First-principles data

* Pd2Si [P-62m, no. 189], carbon diffusing interstitially: r2SCAN+rVV10 on rescaled r2SCAN geometries (remark: not checked against measurements; one hop wasn't confirmed by a DFT saddle, so a barrier may be higher) migration energy E_m along [001] excluding zero-point energy 1.39 eV, activation energy for migration parallel to [001] including r2SCAN zero-point energy 1.40 eV
* Ti2N [P42/mnm, no. 136], helium diffusing interstitially: r2SCAN (remark: not checked against measurements; in at least one functional the barrier is too small to resolve) migration energy E_m along [001] excluding zero-point energy 0.03 eV, migration energy E_m along [001] including zero-point energy 0.01 eV